[PBEsol on HSE06 geometries] ZrSiO4 (I41/amd), Al on Si's site next to Y on Zr's site, charge -1, spin 1/2, about Cs symmetry, nucleus: Y with 8 O at 2.18 to 2.41 Å, part of the defect, 2.3 Å from the atom with the most spin (remark: the isotropic part lacks core polarization): isotropic ⁸⁹Y hyperfine coupling a = 3.28 MHz, axial ⁸⁹Y hyperfine coupling b (A∥ = a + 2b) = 0.10 MHz
[PBEsol on r²SCAN geometries] V2N (divanadium nitride) (P-31m), yttrium substitutional on vanadium (Y_V) (remark: not checked against measurements): solution energy (against bulk Y and bulk V) = 2.28 eV
[ωB97X-D3(BJ)] the product complex of the gas-phase protolysis HfH3(CH3O) + H2 → HfH4 + CH3OH, singlet: Hf-O distance (bond that the reaction breaks) = 2.30 Å, Hf-O Mayer bond order (bond that the reaction breaks) = 0.29, H-H distance (bond that the reaction breaks) = 2.39 Å, H-H Mayer bond order (bond that the reaction breaks) = 0.00, Hf-H distance (bond that the reaction forms) = 1.88 Å, Hf-H Mayer bond order (bond that the reaction forms) = 0.94
[ωB97X-D3(BJ)] gas-phase abstraction Cu(P(CH3)3)(acac) + NH2 → Cu(CH3C(O)CHC(CH2)O)(P(CH3)3) + NH3, acac: acetylacetonate: C-H distance (reacting bond in the first reactant) = 1.10 Å, C-H Mayer bond order (reacting bond in the first reactant) = 0.96, Hirshfeld charge on the Cu in the first reactant = 0.29 e, Hirshfeld charge on the C at the reaction site in the first reactant = -0.12 e
[r²SCAN+rVV10//rev-vdW-DF2] bond scission in Ta(CH3OH)(CH3O)2(NH2)* to give Ta(CH3O)2(NH2)* and CH3OH* on the N-terminated ε-TaN(10-11) slab (remark: the same calculation in rev-vdW-DF2 missed its lab check): activation barrier from the adsorbed reactant = 0.45 eV
[r²SCAN+rVV10] bare α-quartz SiO2(0001), closed by siloxane bridges, reaction HfCl4 → HfCl3* + Cl* (dissociative adsorption), 1.44 nm² cell (remark: this method missed its lab check on barriers; a lower path may exist; another bond may react more easily; may be largely strain; the saddle may be that of another motion): reverse barrier = 0.56 eV
[RPBE on rescaled PBEsol geometries] Co (cobalt metal) (P63/mmc), step running along the [0001] direction on the (10-10) facet, unreconstructed, one layer high (remark: the same calculation in r2SCAN+rVV10 missed its lab check): ratio of step energies (this one's per length to that of the step along [-12-10]) = 1.12, step formation energy per length (extrapolated to an isolated step from terraces 3.7 to 13.5 Å wide) = 119.8 meV/Å
[r2SCAN] HfN (hafnium(III) nitride) (Fm-3m), vacancy-mediated migration of scandium, on Hf's site, paired with a vacancy of Hf (remark: not checked against measurements; activation energies built on it missed their lab check): migration barrier (in all three dimensions) = 4.71 eV, top of the highest hop in which the guest moves (above the lowest guest-vacancy pair) = 4.02 eV
[optB88-vdW//rev-vdW-DF2] reaction Pt(CH3)3(Cp)* → Pt(cyclo[CCHCHCHCH])(CH3)3* + H* on Si-terminated PtSi(011) (axes b < a < c) precovered with 3.8 CH3 per nm², 1.58 nm² cell (remark: the same calculation in rev-vdW-DF2 missed its lab check on clean surfaces' barriers; it binds differently on the clean surface): energy of the transition state less that on the clean surface, both relative to the gas = -0.40 eV
[LAK on r²SCAN geometries] non-crystalline Ga-Zn oxide of metal composition Ga:Zn = 1:5, O atom (bonded to 4 Zn at 1.88 to 2.07 Å), defect-free, quenched sample 7 (remark: such values missed their lab check; a learned potential made the glass): quadrupole coupling C_Q of ¹⁷O = 2.77 MHz
[LAK + Landauer transport] Sn at the grain boundary of a Σ5 (001) twist bicrystal of fcc Rh, substituting for Rh, 2.77 solute atoms per nm² (remark: the same calculation in r2SCAN missed its lab check on pure metals' clean boundaries; may not be converged): specific resistance added to the clean boundary's = 0.187 fΩ m², specific resistance = 0.562 fΩ m², mean electron reflection probability = 57.4 %, Landauer conductance per area = 1.022 ×10¹⁵ S/m²
[HSE06 on r²SCAN geometries] amorphous In-Ga oxide (In:Ga = 3:1), O atom (bonded to 3 In; 2.75 Å from the defect) at an O vacancy holding two H (charge +2; as one H on metal and a hydroxyl; the missing O was bonded to 4 In; nearest metals In at 2.2 Å, In at 2.2 Å, In at 2.2 Å, In at 2.7 Å and In at 3.8 Å) (remark: such values missed their lab check; a learned potential made the glass): quadrupole coupling C_Q of ¹⁷O = 3.37 MHz